Simulation summary

crystal, symmetry, theory, remark, result, experimental value
LiNbS3, R3c, PET-MAD-S 1.6 (machine-learned potential), doubtful: the cell is unstable against strain in DFT, C11 81.66 GPa; C12 25.62 GPa; C13 27.57 GPa; C33 87.76 GPa; C44 -1.36 GPa, -
SbGaN2, P3m1, SevenNet-l3i5 (machine-learned potential), doubtful: it relaxed to a cell whose proportions differ from the given one's by over 8%, C11 242.8 GPa; C12 115.1 GPa; C13 29.10 GPa; C33 80.45 GPa; C44 -18.12 GPa, -
ZnGeSi2N4, I-4, PET-OMat-S (machine-learned potential), -, C11 250.6 GPa; C12 109.2 GPa; C13 136.2 GPa; C33 196.2 GPa; C44 -98.93 GPa, -
TiSi2, Fm-3m, MACE-MPA-0 (machine-learned potential), doubtful: the cell is unstable against strain in DFT, C11 -16.87 GPa; C12 104.6 GPa; C44 -113.9 GPa, -
ScLaB4C4, P4/m, MACE-MPA-0 (machine-learned potential), -, C11 506.2 GPa; C12 276.3 GPa; C13 72.80 GPa; C33 227.9 GPa; C44 -5.75 GPa, -
InTbAs, P-6m2, MACE-MPA-0 (machine-learned potential), -, C11 50.39 GPa; C12 105.0 GPa; C13 31.21 GPa; C33 94.68 GPa; C44 18.50 GPa, -
Cu3LiO2, R-3m, SevenNet-l3i5 (machine-learned potential), -, C11 88.09 GPa; C12 86.09 GPa; C13 74.76 GPa; C33 89.46 GPa; C44 7.28 GPa, -
Ti2TaCu3, P3m1, EAM (force field), -, C11 94.54 GPa; C12 144.1 GPa; C13 54.29 GPa; C33 174.9 GPa; C44 26.59 GPa, -
BiInNi2, P4mm, PBEsol, doubtful: the cell is unstable against strain in DFT, C11 116.4 GPa; C12 98.93 GPa; C13 86.28 GPa; C33 168.7 GPa; C44 -41.24 GPa, -
AgTl5Se3, P-62m, PET-OMat-S (machine-learned potential), -, C11 26.18 GPa; C12 31.78 GPa; C13 5.57 GPa; C33 18.65 GPa; C44 0.57 GPa, -
InHfN2F, P-6m2, PET-MAD-S 1.6 (machine-learned potential), -, C11 221.4 GPa; C12 211.3 GPa; C13 30.43 GPa; C33 490.0 GPa; C44 -1616 GPa, -
TiPt2Co2Ge, P-6m2, MACE-MPA-0 (machine-learned potential), -, C11 -24.41 GPa; C12 477.2 GPa; C13 115.7 GPa; C33 290.6 GPa; C44 15.10 GPa, -
ZrHfBa2S6, P-3m1, PET-MAD-S 1.6 (machine-learned potential), -, C11 78.44 GPa; C12 28.94 GPa; C13 13.67 GPa; C33 112.1 GPa; C44 -13.09 GPa, -
HfSiGe2, R3m, PET-MAD-S 1.6 (machine-learned potential), -, C11 80.33 GPa; C12 39.22 GPa; C13 56.76 GPa; C33 137.3 GPa; C44 -22.28 GPa, -
RuCo, Pm-3m, PET-OMat-S (machine-learned potential), doubtful: the cell is unstable against strain in DFT, C11 175.2 GPa; C12 239.6 GPa; C44 148.2 GPa, -
Li4BiH4, I4/m, PET-OMat-S (machine-learned potential), doubtful: it relaxed to a cell whose proportions differ from the given one's by over 8%, C11 16.44 GPa; C12 41.16 GPa; C13 25.39 GPa; C33 62.64 GPa; C44 19.04 GPa, -
NbKSe3, R3m, MACE-MPA-0 (machine-learned potential), doubtful: the cell is unstable against strain in DFT, C11 46.11 GPa; C12 32.35 GPa; C13 16.74 GPa; C33 36.94 GPa; C44 -8.54 GPa, -
Pt4NiCoRu2, R-3m, SevenNet-0 (machine-learned potential), -, C11 356.3 GPa; C12 245.2 GPa; C13 205.9 GPa; C33 385.1 GPa; C44 15.71 GPa, -
YCl (yttrium monochloride), P-3m1, r2SCAN+D3(BJ), doubtful: the cell is unstable against strain in DFT, C11 10.49 GPa; C12 79.64 GPa; C13 10.84 GPa; C33 37.34 GPa; C44 -4.95 GPa, -
CdTlMg2, F-43m, PET-MAD-S 1.6 (machine-learned potential), -, C11 20.59 GPa; C12 41.82 GPa; C44 4.14 GPa, -
In (indium), I4/mmm, PET-OMat-S (machine-learned potential), -, C11 55.65 GPa; C12 17.87 GPa; C13 31.13 GPa; C33 48.41 GPa; C44 22.05 GPa, "C11 45.2 GPa (tetragonal, single crystal), C12 40 GPa (single crystal), C13 40.5 GPa (single crystal, 293 K), C33 45.2 GPa (body-centered tetragonal, single crystal, 298 K, adiabatic), C44 6.55 GPa (single crystal, 293 K)"
Sc5NiN6, P-3m1, PET-OMat-S (machine-learned potential), -, C11 -25.81 GPa; C12 521.7 GPa; C13 90.61 GPa; C33 358.4 GPa; C44 -783.0 GPa, -
Cd2SbCl, R-3m, PET-OMAD-S (machine-learned potential), -, C11 38.40 GPa; C12 55.84 GPa; C13 36.17 GPa; C33 54.80 GPa; C44 1.82 GPa, -
delta-titanium hydride, Fm-3m, PW91, doubtful: the cell is unstable against strain in DFT, C11 118.1 GPa; C12 151.2 GPa; C44 -20.45 GPa, -